Calculated properties

[ωB97M-V/C-PCM//B3LYP-D4] the aqueous cleavage of the Si-O bond of Si(CH3)(OH)2-OSiH3 (a cluster model of a low-k organosilicate) by HF2⁻, 2 further explicit waters, etchant at 1 mol/L, associative path (remark: this method missed its lab check; the change with temperature is unreliable): lg(k/s⁻¹) per bond from Eyring theory at 80 °C and c(etchant) = 1 mol/L = 2.9
[LDA on r2SCAN+rVV10 geometries] a free-standing (001) film of 6 cation layers cut from monoclinic (P21/c) ZrO2, 2×1 cell, bare, doped with 1 Al for Zr and 1 interstitial H per 54 Å² cell, dopants in the second cation layer (remark: the same calculation in r2SCAN+rVV10 missed its lab check): Al segregation energy ΔE_seg (mid-film reference, negative when energetically preferred) = -0.740 eV per Al
[HSE06-D3(BJ) on r2SCAN+rVV10 geometries] one S atom on free-standing monolayer h-BN with a 21.8° tilt boundary of pentagons and heptagons, with B-B bonds, the relaxed defect's two sides differ, and one is called the upper, at the transition state for passing through (remark: bonds of the sheet break open; the gap may be that of the cell's other boundary): calculated occupied–unoccupied gap at the Brillouin-zone centre (96-atom periodic sheet) = 3.45 eV
[DFT-PBEsol] Cu/Ag(111) (single adatom, 1.5% biaxial tensile strain) (remark: the same calculation in r2SCAN+rVV10 missed its lab check on metal adatoms): Eb of the adatom relative to the free atom (negative = bound) = -2.745 eV
[binary-encounter-Bethe (BEB) theory on Hartree-Fock orbitals with an ωB97M-V threshold] gaseous [LiCl]2, name: lithium chloride dimer (remark: this method missed its lab check): peak electron-impact total ionization cross section (TICS) = 9.94 Å²
[r2SCAN+rVV10] planar-constrained layered hexagonal phase of Al0.75Sc0.25N with 4.17% of the cations replaced by Ca and 4.17% of the anions by O, stress-free, one quasi-random Al34Sc12Ca2N46O2 cell (remark: the same calculation in HSE06 missed its lab check): calculated VBM–CBM gap (counting any defect levels) = 2.29 eV
[r2SCAN on HSE06 geometries] AlN, Ru substitutional on Al, charge +2, spin 1/2, about Cs symmetry, nucleus: Al with 4 N at 1.87 to 1.96 Å, 3.2 Å from the atom with the most spin (remark: the isotropic part lacks core polarization): ²⁷Al isotropic hyperfine coupling constant = 6.89 MHz, ²⁷Al anisotropic hyperfine constant b (A∥ = a + 2b) = 2.52 MHz
[DFT-r2SCAN] bixbyite In2O3 in Ia-3, C on O's site next to F on O's site, charge -1, C1 symmetry, local vibrational mode: the 2nd highest of 3 (remark: may lie within the host's longitudinal optical band): fraction of the mode's kinetic energy localized on the defect's C atom = 0.57, normalised kinetic energy distribution (KED) weight of the O atom contributing more to the mode out of 2 nearby = 0.20, modal KE fraction (nearby O, lower value of 2) = 0.07, displacement angle θ relative to ⟨100⟩ (defect C) = 10 deg
[r2SCAN+rVV10] Ge(110) with a single hydrogen atom chemisorbed on each first-layer germanium atom, etch step (*Ge)(*GeH)Ge(OH)2 + H2O(g) + NH3(g) → (*Ge)Ge(OH)3 + *GeH2 + NH3(g) (H2O breaking the Ge-Ge chain bond, with NH3 as the proton's relay; once the site has reacted with 1 H2O), 1.36 nm² cell: length of the newly formed Ge–O bond in the product = 1.80 Å, length of the newly formed Ge–H bond in the product = 1.52 Å
[r2SCAN+rVV10] borophosphosilicate glass with a 3:2:14 molar ratio of boron to phosphorus to silicon (model composition Si28B6P4O75), reaction B-O + CH3OH → B-OCH3 + H-O of one molecule with one B-O bond, at one 1.35 Å bond picked for a low product, with the attacked B bonded to 3 O, and the leaving O to 1 B and 1 Si at an angle of 155° to the bond (remark: the glass is a bond-switching model; other bonds change too): zero-point energy correction to the reaction energy (relative to the free gas and the empty glass) = 0.07 eV
[r2SCAN+rVV10] Ti/Au(111) (single adatom, 3% biaxial tensile strain) (remark: functionals disagree on its spin): energy of the hcp hollow relative to the fcc hollow = -0.051 eV
[HISS] In on Hf's site near the interface of amorphous HfO2 on amorphous InGaZn4O7, 6.0 Å into the amorphous HfO2 from interface 2, at a site bonded to 6 O (remark: one site in one model; a metastable level in HSE06; the same calculation in HSE06 missed its lab check): (0/-1) charge transition level above the VBM of amorphous InGaZn4O7 = 1.78 eV
[r2SCAN+rVV10] hydroxylated (101) face of α-cristobalite SiO2 with 4.9 OH nm⁻² present as single silanols, band of the antisymmetric Ge-O stretch of OH bonded to Ge (one mode per cell) at the reacting site before the step Ge-O-H* + Hf(NMe2)4 → Ge-O-Hf(NMe2)3* + HNMe2 (earlier: GeCl4 binds at O-H and loses Cl as HCl, then H2O replaces the grafted group's Cl with OH, releasing HCl (three times)), 1.6 nm² cell (remark: such values missed their lab check in r2SCAN+rVV10): harmonic frequency = 772 cm⁻¹, harmonic frequency with H replaced by D = 763 cm⁻¹
[rev-vdW-DF2] solid In2(C12H26N2O2)2(Me)2 (C12H26N2O2 has SMILES CN(C)CCN(CC(C)(C)[O-])CC(C)(C)[O-]), molecular crystal, space group P21/c, 2 formula units per primitive cell, hypothetical packing copied from the Al analogue: average In-O bond distance = 2.151 Å, average In-C bond distance = 2.162 Å, average In-N bond distance = 2.477 Å, intermolecular d_min(N···H) = 2.61 Å, shortest nonbonded H...H distance between molecules = 2.21 Å, intermolecular d_min(C···H) = 2.81 Å
[binary-encounter-Bethe (BEB) theory on Hartree-Fock orbitals with an ωB97M-V threshold] gaseous MgI(OH), name: hydroxoiodomagnesium (remark: this method missed its lab check): peak electron-impact total ionization cross section (TICS) = 9.84 Å²
[r2SCAN+rVV10] clean Al(111) surface, band of the Al-Si stretch of Si bonded to Al and three C (mixed with the motion of the slab's own bonds; 2 modes per cell) at the reacting site before the step SiMe3* → SiMe2* + Me* (earlier: SiMe3(NMe2) dissociates at its bond to NMe2), 1.1 nm² cell (remark: such values missed their lab check in r2SCAN+rVV10): harmonic freq. (intensity-weighted avg.) = 376 cm⁻¹, harmonic frequency with H replaced by D = 348 cm⁻¹